{"formula": "bare Ru(0001)", "case": "Si atom (in C6H14NSi; bonded to N, and to 3 Ru of the surface) of reacted SiH3(NiPr2) (split into C6H14NSi (on Ru) and 3 × H (on Ru)), coverage 0.99 per nm²", "xc": "r2SCAN ΔSCF on r2SCAN+rVV10 geometries", "remark": "its lab check passed, but had no case like this; other products may be lower", "Si 2p3/2 BE (vs. EF, one-point calibration to experiment) [eV]": 99.12}
{"formula": "α-cristobalite SiO2(101) surface with 4.9 NH2 groups per nm²", "case": "Si atom (in C3H9Si; bonded to 3 C, and to N of the surface) of the adsorbed product of the step N-H* + SiMe3(NMe2) → N-SiMe3* + HNMe2, coverage 0.61 per nm²", "xc": "HSE06 ΔSCF on r2SCAN+rVV10 geometries", "remark": "its lab check passed, but had no case like this; one of several forms of this termination; the surface is metastable, as it has a lower form; the product may have lower forms", "binding energy Eb of the silicon 2p3/2 level with respect to the vacuum level of the surface without adsorbates (calibrated to one measured line) [eV]": 105.00, "silicon 2p3/2 core-electron binding energy shift (ΔCEBE) from the same level in the substrate [eV]": -2.04}
{"formula": "bare CoSi2(111), ending in a Si-Co-Si trilayer", "case": "surface Si atom (bonded to 3 Co and 2 Si, and to Cl and W of the adsorbate; 0.1 Å above the adsorbate-free surface's top heavy atom) beside reacted WCl5 (split into Cl2W (on Co and Si), 2 × Cl (on Si) and Cl (on Co and Si)), coverage 0.91 per nm²", "xc": "PBEsol ΔSCF on r2SCAN+rVV10 geometries", "remark": "its lab check passed, but had no case like this; other products may be lower", "Si 2p3/2 BE (vs. EF, one-point calibration to experiment) [eV]": 99.77, "silicon 2p3/2 core-electron binding energy shift (ΔCEBE) from the same level in the substrate [eV]": 0.19}
{"formula": "p(2×2) asymmetric-dimer reconstruction of clean Si(100)", "case": "surface Si atom (bonded to 3 Si, and to B of the adsorbate; 0.2 Å below the adsorbate-free surface's top heavy atom) beside intact adsorbed BCl3, coverage 0.85 per nm²", "xc": "r2SCAN ΔSCF on r2SCAN+rVV10 geometries", "remark": "its lab check passed, but had no case like this; at best metastable, as a reacted form is lower", "binding energy Eb of the silicon 2p3/2 level with respect to the vacuum level of the surface without adsorbates (calibrated to one measured line) [eV]": 103.98, "silicon 2p3/2 core-electron binding energy shift (ΔCEBE) from the same level in the substrate [eV]": -0.26, "initial-state part of BE(Si 2p3/2) − BE(substrate Si 2p3/2) [eV]": -0.38, "final-state (screening) contribution to the Si 2p3/2 binding energy shift from the substrate line [eV]": 0.12}
{"formula": "hydroxylated m-HfO2(001) slab with 7.6 bridge-bonded OH per nm² of surface", "case": "Si atom (in C3H9Si; bonded to 3 C, and to O of the surface) of reacted SiMe3Cl (split into C3H9Si (on O) and Cl (on Hf)), coverage 0.95 per nm²", "xc": "HSE06 ΔSCF on r2SCAN+rVV10 geometries", "remark": "its lab check passed, but had no case like this; other products may be lower", "binding energy Eb of the silicon 2p3/2 level with respect to the vacuum level of the surface without adsorbates (calibrated to one measured line) [eV]": 105.94}
{"formula": "clean (001) face of TiSi2 in the C54 structure", "case": "surface Si atom (bonded to 2 Si and 4 Ti, and to Si of the adsorbate; 0.1 Å below the adsorbate-free surface's top heavy atom) beside intact adsorbed SiF4, coverage 0.64 per nm²", "xc": "PBEsol ΔSCF on r2SCAN+rVV10 geometries", "remark": "its lab check passed, but had no case like this; the thin slab distorts; the surface is metastable, as it has a lower form; a bond of the surface opens", "Si 2p3/2 BE (vs. EF, one-point calibration to experiment) [eV]": 99.31, "silicon 2p3/2 core-electron binding energy shift (ΔCEBE) from the same level in the substrate [eV]": 0.15}
{"formula": "β-Si3N4(0001) with 6.0 NH2 and 6.0 NH per nm²", "case": "Si atom (in ClH2Si; bonded to 2 H and Cl, and to N of the surface) of the adsorbed product of the step N-H* + SiH2Cl2 → N-SiH2Cl* + HCl, coverage 0.67 per nm²", "xc": "HSE06 ΔSCF on r2SCAN+rVV10 geometries", "remark": "its lab check passed, but had no case like this; the product may have lower forms", "binding energy Eb of the silicon 2p3/2 level with respect to the vacuum level of the surface without adsorbates (calibrated to one measured line) [eV]": 105.97, "silicon 2p3/2 core-electron binding energy shift (ΔCEBE) from the same level in the substrate [eV]": 1.29}
{"formula": "hydrogen-passivated Si0.5Ge0.5(100)-2×1 surface (one H on each dimer atom)", "case": "surface Si atom (bonded to Si and 2 Ge, and to Zr of the adsorbate; 0.1 Å above the adsorbate-free surface's top heavy atom) beside the adsorbed product of the step Si-H* + Zr(NMe2)4 → Si-Zr(NMe2)3* + HNMe2, coverage 0.82 per nm²", "xc": "HSE06 ΔSCF on r2SCAN+rVV10 geometries", "remark": "its lab check passed, but had no case like this; one random arrangement of the alloy; the product may have lower forms", "binding energy Eb of the silicon 2p3/2 level with respect to the vacuum level of the surface without adsorbates (calibrated to one measured line) [eV]": 103.62, "silicon 2p3/2 core-electron binding energy shift (ΔCEBE) from the same level in the substrate [eV]": -0.38}
{"formula": "H-terminated 4H-SiC(0001) (one H per surface Si)", "case": "surface Si atom (bonded to 3 C, and to O of the adsorbate; level with the adsorbate-free surface's top heavy atom; one of 2 alike) beside reacted O3 (split into OH (with H from the slab, on Si) and HO2 (with H from the slab, on Si)), coverage 1.02 per nm²", "xc": "r2SCAN ΔSCF on r2SCAN+rVV10 geometries", "remark": "other products may be lower", "binding energy Eb of the silicon 2p3/2 level with respect to the vacuum level of the surface without adsorbates (calibrated to one measured line) [eV]": 105.92, "silicon 2p3/2 core-electron binding energy shift (ΔCEBE) from the same level in the substrate [eV]": 0.29, "initial-state part of BE(Si 2p3/2) − BE(substrate Si 2p3/2) [eV]": -0.09, "final-state (screening) contribution to the Si 2p3/2 binding energy shift from the substrate line [eV]": 0.38}
{"formula": "bare Rh(111) surface", "case": "Si atom (in C6H18N3Si; bonded to 3 N, and to 2 Rh of the surface) of reacted SiH(NMe2)3 (split into C6H18N3Si (on Rh) and H (on Rh)), coverage 1.01 per nm²", "xc": "RPBE ΔSCF on r2SCAN+rVV10 geometries", "remark": "its lab check passed, but had no case like this; other products may be lower", "Si 2p3/2 BE (vs. EF, one-point calibration to experiment) [eV]": 100.77}
{"formula": "bare TiO2 rutile (110) surface", "case": "Si atom (in C3H9Si; bonded to 3 C, and to O of the surface) of the adsorbed product of the step SiMe3(NMe2) → SiMe3* + NMe2*, coverage 0.87 per nm²", "xc": "HSE06 ΔSCF on r2SCAN+rVV10 geometries", "remark": "its lab check passed, but had no case like this; the product may have lower forms", "binding energy Eb of the silicon 2p3/2 level with respect to the vacuum level of the surface without adsorbates (calibrated to one measured line) [eV]": 106.43}
{"formula": "bare NiSi(010), in the setting Pnma, whose b is the shortest axis", "case": "surface Si atom (bonded to 4 Ni and Si, and to Si of the adsorbate; 0.1 Å above the adsorbate-free surface's top heavy atom) beside intact adsorbed SiHCl3, coverage 0.89 per nm²", "xc": "PBEsol ΔSCF on r2SCAN+rVV10 geometries", "remark": "its lab check passed, but had no case like this; the thin slab distorts; the surface is metastable, as it has a lower form; at best metastable, as a reacted form is lower", "Si 2p3/2 BE (vs. EF, one-point calibration to experiment) [eV]": 99.41, "silicon 2p3/2 core-electron binding energy shift (ΔCEBE) from the same level in the substrate [eV]": -0.35}
{"formula": "Al2O3(0001) (α phase, clean surface)", "case": "Si atom (bonded to 2 H and 2 Cl) of intact adsorbed SiH2Cl2, coverage 0.73 per nm²", "xc": "PBEsol ΔSCF on r2SCAN+rVV10 geometries", "remark": "its lab check passed, but had no case like this; at best metastable, as a reacted form is lower", "binding energy Eb of the silicon 2p3/2 level with respect to the vacuum level of the surface without adsorbates (calibrated to one measured line) [eV]": 108.40}
{"formula": "bare Ir(111) surface", "case": "Si atom (bonded to N and 3 C) of intact adsorbed SiMe3(NMe2), coverage 0.98 per nm²", "xc": "r2SCAN ΔSCF on r2SCAN+rVV10 geometries", "remark": "its lab check passed, but had no case like this", "Si 2p3/2 BE (vs. EF, one-point calibration to experiment) [eV]": 100.78}